Calculated properties

PBEsol gives substitutional Co on the Ge site (Co_Ge) (4-fold site) in germanium nitride (I41/amd) (1 in 12) (remark: doubtful) an energy of substitution of 3.08 eV.
SevenNet-l3i5 (machine-learned potential) predicts that substitutional Li on the Cu site (Li_Cu) in CuRh2Nb (P4/mmm) (1 in 8) has an energy of substitution of -0.06 eV.
r2SCAN predicts that substitutional Al on the Si site (Al_Si) (4-fold site) in PdCoGe2Si2 (R3m) (1 in 8) has an energy of substitution of -0.76 eV.
PBEsol gives substitutional F on the O site (F_O) in double perovskite IrLaBa2O6 (R-3) (1 in 18) an energy of substitution of -1.08 eV.
PBEsol predicts that substitutional Zn on the Mn site (Zn_Mn) in Al4Mn3YO12 (Im-3) (1 in 6) (remark: not the ground state) has an energy of substitution of 1.86 eV.
LDA predicts that substitutional Sn on the Mg site (Sn_Mg) in MgBa3O (Pm-3m) (1 in 8) (remark: doubtful: it includes the strain energy of another functional's geometry) has an energy of substitution of -2.19 eV.
r2SCAN gives Cr substituting for Mo in scheelite-type CaMoO4 (I41/a) (1 in 4) (remark: doubtful) an energy of substitution of 2.18 eV.
PET-OMat-S (machine-learned potential) predicts that substitutional W on the vanadium site (W_V) (8-fold site) in Mn4V3Si (R-3m) (1 in 12) has an energy of substitution of 0.53 eV.
r2SCAN predicts that substitutional Rh on the Be site (Rh_Be) in β-beryllium oxide (1 in 16) has an energy of substitution of 8.74 eV.
HSE06 gives substitutional N on the S site (N_S) in manganese sulfide (Cmc21) (1 in 16) (remark: doubtful: it includes the strain energy of another functional's geometry) an energy of substitution of 10.54 eV.
r²SCAN+rVV10 predicts that substitutional As on the Se site (As_Se) in InCu2SeS2 (Cc) (1 in 6) (remark: doubtful: it includes the strain energy of another functional's geometry) has an energy of substitution of 1.10 eV.
SevenNet-l3i5 (machine-learned potential) predicts that Pt substituting for Ti in 1T-TiTe2 (P-3m1) (1 in 9) (remark: doubtful: it includes the strain energy of another functional's geometry) has an energy of substitution of 1.42 eV.
PET-OMat-S (machine-learned potential) gives In substituting for Sn (next to 6 S) in Hf2Sn2S7Se (P3m1) (1 in 6) (remark: doubtful: it includes the strain energy of another functional's geometry) an energy of substitution of 0.65 eV.
MACE-MPA-0 (machine-learned potential) predicts that substitutional Cu on the Zn site (Cu_Zn) (site 3 of 4) in Zn4Cd4S7Se (P3m1) (1 in 12) has an energy of substitution of 1.45 eV.
r²SCAN+SOC predicts that substitutional Br on the Te site (Br_Te) (site 1 of 2) in Sc4AsTe3 (I4/mmm) (1 in 12) (remark: doubtful: it includes the strain energy of another functional's geometry) has an energy of substitution of 0.40 eV.
BEEF-vdW predicts that substitutional vanadium on the Mo site (site 2 of 2) in Mo3K2As3 (P-6m2) (1 in 12) (remark: doubtful: it includes the strain energy of another functional's geometry) has an energy of substitution of -0.12 eV.